Computed values

Cr2(TeO3)3 (P-3c1, trigonal) / DFT (r2SCAN) / elastic shear modulus 17 GPa / Young's modulus E 41 GPa
AlTaO4 (Pbcn) / DFT (r2SCAN) / elastic shear modulus 145 GPa / Young's modulus E 367 GPa
Zr5CuSn3 (P63/mcm, hexagonal) / DFT (r2SCAN) / elastic shear modulus 70 GPa / Young's modulus E 176 GPa
ordered CdTe0.0625S0.9375 (Im-3m, cubic) / r2SCAN+rVV10 / elastic shear modulus 39 GPa / Young's modulus E 102 GPa
TaNBrCl (C2/m, monoclinic) / r2SCAN+rVV10 / elastic shear modulus 19 GPa / Young's modulus E 46 GPa
HfSn2O6 (P42/mnm, tetragonal) / DFT (r2SCAN) / elastic shear modulus 101 GPa / Young's modulus E 262 GPa
Mn3V3O8 (P2/c) / DFT (r2SCAN) / elastic shear modulus 54 GPa / Young's modulus E 146 GPa
Li4Mn11O24 (C2/m, monoclinic) / r2SCAN+U / elastic shear modulus 50 GPa / Young's modulus E 123 GPa
Na2Zn7Sn2As8 (P42/nmc, tetragonal) / r2SCAN+rVV10 / elastic shear modulus 32 GPa / Young's modulus E 80 GPa
NaZnGe (P4/nmm, tetragonal) / DFT (r2SCAN) / elastic shear modulus 21 GPa / Young's modulus E 54 GPa
VFeOsAl (F-43m, cubic) / DFT (r2SCAN) / elastic shear modulus 150 GPa / Young's modulus E 378 GPa
Nb2Sb3S4 (P21/m, monoclinic) / r2SCAN+D3 / elastic shear modulus 25 GPa / Young's modulus E 65 GPa
Li6Ba2Mg2Ti6O19 (R-3) / r2SCAN+U / elastic shear modulus 63 GPa / Young's modulus E 160 GPa
MgTe6O13 (R-3) / DFT (r2SCAN) / elastic shear modulus 35 GPa / Young's modulus E 84 GPa
MnIn16Ga18SiAs36 (Pm, monoclinic) / r2SCAN+rVV10 / elastic shear modulus 36 GPa / Young's modulus E 91 GPa
scandium(III) selenide (Sc2Se3) (Fddd, orthorhombic) / r2SCAN+rVV10 / elastic shear modulus 37 GPa / Young's modulus E 91 GPa
Mg2IrGa (P63/mmc, hexagonal) / DFT (r2SCAN) / elastic shear modulus 44 GPa / Young's modulus E 115 GPa
CuAu7 (I4/mmm, tetragonal) / DFT (r2SCAN) / elastic shear modulus 21 GPa / Young's modulus E 61 GPa
Li2Ta5Ru3Ir3Al2Sn3 (Imm2, orthorhombic) / DFT (r2SCAN) / elastic shear modulus 100 GPa / Young's modulus E 256 GPa
R-manganese dioxide / r2SCAN+U / elastic shear modulus 83 GPa / Young's modulus E 211 GPa
HfZr2Fe5Co (P-3m1, trigonal) / DFT (r2SCAN) / elastic shear modulus 82 GPa / Young's modulus E 207 GPa
ordered Hg0.25Cd0.75O (Pmn21, orthorhombic) / DFT (r2SCAN) / elastic shear modulus 11 GPa / Young's modulus E 33 GPa
Sc4Ru4Ga (I4mm, tetragonal) / DFT (r2SCAN) / elastic shear modulus 67 GPa / Young's modulus E 175 GPa
SrMg2Te3 (Pnma, orthorhombic) / r2SCAN+rVV10 / elastic shear modulus 17 GPa / Young's modulus E 43 GPa
ScHfW3C5 (P3m1, trigonal) / DFT (r2SCAN) / elastic shear modulus 194 GPa / Young's modulus E 481 GPa
Ca4Sb6O19 (I23, cubic) / DFT (r2SCAN) / elastic shear modulus 49 GPa / Young's modulus E 128 GPa
PdAu6Tl (I4/mmm, tetragonal) / DFT (r2SCAN) / elastic shear modulus 24 GPa / Young's modulus E 67 GPa
BiAl3Te6 (C2/m) / r2SCAN+rVV10 / elastic shear modulus 15 GPa / Young's modulus E 38 GPa
Nb12InSnSi4C6 (P-6, hexagonal) / DFT (r2SCAN) / elastic shear modulus 99 GPa / Young's modulus E 253 GPa
ordered Hf0.25Ti0.75O2 (P2/c, monoclinic) / r2SCAN+rVV10 / elastic shear modulus 81 GPa / Young's modulus E 215 GPa
NbS2I2 (C2/m) / DFT (r2SCAN) / elastic shear modulus 9 GPa / Young's modulus E 22 GPa
Na2HgSe2 (C2/m) / r2SCAN+rVV10 / elastic shear modulus 9 GPa / Young's modulus E 23 GPa